compound & symmetry & case & theory & result \\
\hline
Ti3VAl2C2 & P3m1, #156 & (0001) in-plane biaxial strain of +2% & DFT (PBEsol) & near-Fermi-level density of states (DOS, window half-width ≈ 0.2 eV) 0.459 states/eV per atom; E_strained − E_unstrained 9.768 meV atom⁻¹; mean in-plane stress σ∥ (positive = tensile) 5.848 GPa \\
ordered Si0.5Ge0.5 & R-3m, #166 & ε = +3% along [11-20], all other strain components zero & GFN1-xTB (tight binding) & lowest q = 0 optical phonon frequency ν_opt (minus sign if imaginary) 71.78 1/cm \\